DFT results

| compound | symmetry | case | theory | remark | result |
|---|---|---|---|---|---|
| RuFe | Pm-3m | - | GGA-PBE | doubtful | compression modulus 214 GPa |
| In3GaSe3S | - | sheet | GGA-PBEsol | - | computed band gap E_g 1.45 eV |
| Pb2SbBr | P3m1 | - | GGA-PBEsol | - | elastic stiffness coefficient c11 38.36 GPa; elastic stiffness coefficient c12 18.31 GPa; elastic stiffness coefficient c13 19.33 GPa; elastic stiffness coefficient c33 32.78 GPa; elastic stiffness coefficient c44 -3.87 GPa |
| BiTaBr8 | P2/m | - | LDA | - | computed E_g^dir 0.583 eV |